{"compound": "chlorine-terminated germanium (100) in the 2×1 reconstruction (one Cl at each end of every dimer)", "system": "one impact of a neutral 25 eV Ar atom, normal incidence aimed 0.90 Å from Cl and 0.65 Å from Ge, the first 2.0 Å above the top and the second at the top, slab at 0 K, host's highest atom as depth zero with negative values above it", "method": "r²SCAN molecular dynamics", "remark": "one trajectory, not a mean", "kinetic energy of the slab (at 1.2 fs) [eV]": 0.00, "kinetic energy of the slab (at 7.1 fs) [eV]": 0.00, "kinetic energy of the slab (at 13 fs) [eV]": 0.01, "kinetic energy of the slab (at 19.3 fs) [eV]": 0.40, "kinetic energy of the slab (at 25.1 fs) [eV]": 3.70, "kinetic energy of the slab (at 26.9 fs) [eV]": 5.62}
{"compound": "Mo(110), with half a layer of O in threefold hollows (2×1)", "system": "one impact of a neutral 35 eV Ar atom, incident along the normal, aimed at a point 0.1 Å from the middle of the widest gap between the top atoms, on a line that passes 1.57 Å from Mo 0.1 Å below the top and 1.60 Å from Mo 0.1 Å below the top, slab at 0 K, depths below the host's highest atom, negative above it", "method": "r²SCAN molecular dynamics", "remark": "one trajectory, not a mean", "kinetic energy of the slab (at 200.4 fs) [eV]": 17.07, "kinetic energy of the slab (at 368.4 fs) [eV]": 6.84}
{"compound": "bare Cu(111)", "system": "one impact of a neutral 50 eV Ar atom, incident at 75° from the normal, on a line that passes 1.76 Å from Cu at the top and 1.16 Å from Cu at the top, slab at 0 K, depths below the host's highest atom, negative above it", "method": "r²SCAN molecular dynamics", "remark": "one trajectory, not a mean", "kinetic energy of the slab (at 0.8 fs) [eV]": 0.00, "kinetic energy of the slab (at 5 fs) [eV]": 0.00, "kinetic energy of the slab (at 9.2 fs) [eV]": 0.00, "kinetic energy of the slab (at 13.4 fs) [eV]": 0.00, "kinetic energy of the slab (at 17.6 fs) [eV]": 0.00, "kinetic energy of the slab (at 21.8 fs) [eV]": 0.00}
{"compound": "freestanding 1L h-BN", "system": "one impact of a neutral 15 eV Ar atom, incident along the normal, aimed at a point 0.1 Å from the middle of the widest gap between the top atoms, on a line that passes 1.35 Å from N at the top and 1.38 Å from B at the top, slab at 0 K, depths below the host's highest atom, negative above it", "method": "r²SCAN molecular dynamics", "remark": "one trajectory, not a mean", "kinetic energy of the slab (at 129.5 fs) [eV]": 7.09}
{"compound": "fluorinated monoclinic HfO2(-111), with 18.3 F per nm²", "system": "one impact of a neutral 25 eV Cl atom, incident along the normal, on a line that passes 1.14 Å from F 1.0 Å above the top and 1.30 Å from Hf 0.5 Å below the top, slab at 0 K, depths below the host's highest atom, negative above it", "method": "r²SCAN molecular dynamics", "remark": "one trajectory, not a mean", "kinetic energy of the slab (at 252.4 fs) [eV]": 9.36, "kinetic energy of the slab (at 378.1 fs) [eV]": 8.99}
{"compound": "Si₀.₅Ge₀.₅(100)-p(2×2) (clean, buckled dimers)", "system": "one impact of a neutral 15 eV Ar atom, impinging along the normal, 0.1 Å from the highest Si atom, its line 0.10 Å from an Si 0.9 Å down and 1.97 Å from an Ge 3.1 Å down, 0 K slab, depth counted downward from the host's highest atom, negative above it", "method": "r²SCAN molecular dynamics", "remark": "one trajectory, not a mean", "kinetic energy of the slab (at 61.9 fs) [eV]": 4.07, "kinetic energy of the slab (at 84.9 fs) [eV]": 6.90, "kinetic energy of the slab (at 126.9 fs) [eV]": 3.25, "kinetic energy of the slab (at 168.9 fs) [eV]": 2.92, "kinetic energy of the slab (at 210.9 fs) [eV]": 3.35, "kinetic energy of the slab (at 252.9 fs) [eV]": 3.87}
{"compound": "β-Si₃N₄(0001) with 6.0 F per nm² alongside 6.0 NH per nm²", "system": "one impact of a neutral 25 eV Ar atom, projectile launched perpendicular to the surface, aimed to miss hydrogen at height 0.7 Å by 0.15 Å and nitrogen at depth 0.2 Å by 0.52 Å, 0 K substrate, negative depths lie above the highest host atom", "method": "r²SCAN molecular dynamics", "remark": "one trajectory, not a mean", "kinetic energy of the slab (at 40.6 fs) [eV]": 7.47, "kinetic energy of the slab (at 74 fs) [eV]": 5.05, "kinetic energy of the slab (at 102.5 fs) [eV]": 5.41, "kinetic energy of the slab (at 123.4 fs) [eV]": 6.54, "kinetic energy of the slab (at 161 fs) [eV]": 6.85, "kinetic energy of the slab (at 178.7 fs) [eV]": 6.63}
{"compound": "substrate-free graphene", "system": "one impact of a neutral 50 eV Ar atom, normal incidence, impact parameters 1.10 and 1.11 Å to two top-layer C atoms, slab at 0 K, depth measured from the topmost host atom, positive inward", "method": "r²SCAN molecular dynamics", "remark": "one trajectory, not a mean", "kinetic energy of the slab (at 396.9 fs) [eV]": 14.46}
{"compound": "amorphous SiO₂ with 4.1 Si-CH₃ per nm²", "system": "one impact of a neutral 25 eV Xe atom, perpendicular incidence, path missing H (1.2 Å above the top) by 0.98 Å and H (1.4 Å above the top) by 1.54 Å, slab temperature 0 K, depth origin at the host's highest atom, increasing downward", "method": "r²SCAN molecular dynamics", "remark": "the total energy wasn't well conserved; one trajectory, not a mean; a learned potential made the glass", "kinetic energy of the slab (at 77.5 fs) [eV]": 5.93, "kinetic energy of the slab (at 226.7 fs) [eV]": 8.15, "kinetic energy of the slab (at 437.9 fs) [eV]": 6.06, "kinetic energy of the slab (at 639.8 fs) [eV]": 4.06, "kinetic energy of the slab (at 882.4 fs) [eV]": 2.72}
{"compound": "initially bare TiN(100), after adding 8.4 Cl per nm²", "system": "one impact of a neutral 25 eV Ar atom, projectile launched perpendicular to the surface, aimed to miss chlorine at height 2.2 Å by 1.36 Å and nitrogen at depth 0.3 Å by 1.01 Å, 0 K substrate, negative depths lie above the highest host atom", "method": "r²SCAN molecular dynamics", "remark": "one trajectory, not a mean", "kinetic energy of the slab (at 1.2 fs) [eV]": 0.00, "kinetic energy of the slab (at 7.1 fs) [eV]": 0.00, "kinetic energy of the slab (at 13 fs) [eV]": 0.01, "kinetic energy of the slab (at 19.2 fs) [eV]": 0.27, "kinetic energy of the slab (at 25.9 fs) [eV]": 2.27, "kinetic energy of the slab (at 33.3 fs) [eV]": 5.21}
{"compound": "ML MoS₂", "system": "one impact of a neutral 5 eV F atom, incident normally, aimed 0.1 Å from the top Mo atom, path 1.77 Å from an outermost S and 1.80 Å from another outermost S, slab at 0 K, depth is distance below the host's highest atom, negative above it", "method": "r²SCAN molecular dynamics", "remark": "one trajectory, not a mean", "kinetic energy of the slab (at 1.2 fs) [eV]": 0.00, "kinetic energy of the slab (at 9.6 fs) [eV]": 0.00, "kinetic energy of the slab (at 18.1 fs) [eV]": 0.00, "kinetic energy of the slab (at 27.3 fs) [eV]": 0.08, "kinetic energy of the slab (at 48.3 fs) [eV]": 2.33, "kinetic energy of the slab (at 81 fs) [eV]": 1.85}
{"compound": "(100) surface of silicon, initially bare with p(2×2) buckled dimers, after addition of 13.5 chlorine atoms per square nanometer", "system": "one impact of a neutral 25 eV Ar atom, normally incident, aimed 1.76 Å from Cl at depth 2.7 Å and 1.50 Å from Si at depth 7.7 Å, substrate temperature 0 K, depths relative to the highest substrate atom, negative above it", "method": "r²SCAN molecular dynamics", "remark": "one trajectory, not a mean", "kinetic energy of the slab (at 1.2 fs) [eV]": 0.00, "kinetic energy of the slab (at 7.1 fs) [eV]": 0.00, "kinetic energy of the slab (at 13 fs) [eV]": 0.00, "kinetic energy of the slab (at 19.1 fs) [eV]": 0.05, "kinetic energy of the slab (at 25.3 fs) [eV]": 0.36, "kinetic energy of the slab (at 31.7 fs) [eV]": 1.02}